First-principles data

formula & system & theory & remark & k$_B$ T² d ln k$_{des}$/dT for the gaseous product at 250 °C [eV] & log10 k$_{des}$ (k$_{des}$ in s⁻¹) for the gaseous product at 250 °C \\
\hline
a-SiO$_2$ slab with 4.1 surface OH per nm² & reaction O-H* + Ru(EtCp)2 → O-Ru(EtCp)* + EtCpH (Ru(EtCp)2 = bis(ethylcyclopentadienyl)ruthenium) at a full inhibitor layer of butanoic acid (bound by nPrCOOH + OH* → C4H7O2* + H2O; 3.4 per nm²), less one molecule per cell,, in-plane cell area 1.45 nm², pressure of the gas 10 Pa & transition-state theory on ωB97M-V//r2SCAN+rVV10 & not checked against measurements; one patch of a glass that a learned potential made; the separated products may be too high; the slab has a lower form; with estimated vibrations & 1.07 & 7.5 \\